We ran PET-OMat, anharmonic (SCPH), at 300 K, on a structure that the potential relaxed and DFT didn't on AcBaCu2O5 (#123) (temperature: 300) and found that its SCPH atomic volume at 300 K using a machine learning interatomic potential is 14.68 Å3/atom.